Simulation summary

## SiH3I + BH3 → SiH4 + BH2I TS (ligand exchange, gas phase), reaction path with spin multiplicity 1
ωB97X-D3(BJ) results
r(B–I) for the bond being formed: 2.32 angstrom
Mayer bond order between the bond-forming B and I atoms: 0.74